{"compound": "La2Co3", "space_group": "Cmce", "method": "PBEsol+DMFT at 600 K with a fixed double counting, paramagnetic", "gap in the paramagnetic DMFT spectral function [eV]": 0.0, "DMFT mass renormalization": 2.11, "linear specific-heat coefficient γ (DMFT, per f.u.) [mJ/(mol K²)]": 61.9, "maximum instantaneous local moment along a single axis (DMFT) [μB]": 1.57, "maximum single-axis long-lived local moment of the paramagnetic phase from DMFT [μB]": 0.63}
{"compound": "Zr2ON2", "space_group": "C2/m", "system": "(20-1) surface", "method": "r²SCAN", "valence band maximum below the vacuum level [eV]": 6.1}
{"compound": "KH₂PO₃S", "space_group": "Cm, monoclinic", "method": "r²SCAN", "modulus of rigidity [GPa]": 15, "tensile modulus [GPa]": 37}
{"compound": "Ti₆Fe₇Al₁₆", "space_group": "Fm-3m, cubic", "method": "r²SCAN", "K_0 [GPa]": 122}
{"compound": "Ca₅V₃O₁₂", "space_group": "P2₁2₁2₁, orthorhombic", "method": "r2SCAN+U", "K_0 [GPa]": 57}
{"compound": "Hf₃AlN", "space_group": "Cmcm, orthorhombic", "measured": "Hf3AlN (phase not stated): bulk modulus = 149 GPa (ceramic)", "method": "r²SCAN", "K_0 [GPa]": 163}
{"compound": "Ca2Ni6P5", "space_group": "I4/mmm", "system": "(105) surface, no spin", "method": "r²SCAN", "surface energy [J m⁻²]": 1.1}
{"compound": "CaBe₂N₂", "space_group": "I4/mcm, tetragonal", "method": "diffusion Monte Carlo on cohesion (with LDA's fixed nodes, against r2SCAN)", "change in cohesive energy on going from DFT to diffusion QMC [eV/atom]": -0.21}